gaseous Ir(O2CH), name: (formato)iridium / ωB97M-V//ωB97X-D3(BJ) (remark: a ground state's spin is unsure) / Ir 5d component of the MO emptied upon vertical ionization 76 % / Ir 6s component of the MO emptied upon vertical ionization 21 % / root-mean-square (RMS) radius of the orbital from which the electron is removed in vertical ionization 1.3 Å